a mean-field microkinetic model on optB88-vdW//rev-vdW-DF2 (worse than guessing on published processes) gives thermal ALD of molybdenum films on Mo(110) from MoO2I2, with CO as the second reactant (doses: 10 Pa for 2 s then 100 Pa for 10 s, with 5 s purges) (remark: this model missed its lab check; saturation is unsure, as dense layers rebuild the surface; no growth of Mo, with solid C favoured; that may be false, as this functional puts deposition too far uphill; not yet steady) a net Mo loading per cycle at T = 200 °C of 0.066 atoms/nm² and a net Mo loading per cycle at T = 300 °C of 0.00 atoms/nm².